Simulation summary

formula & theory & remark & spacing to the next energy level [meV] \\
\hline
Ge-doped GaAs (6×10¹⁵ cm⁻³) under +0.45% strain & VASP (PBEsol) & the next with an even envelope & 14.8 \\
Ga-doped Si (1×10¹⁶ cm⁻³) under a strain of +0.35% & effective-mass theory with HSE06 parameters and dopant level & the next with an even envelope & 25.5 \\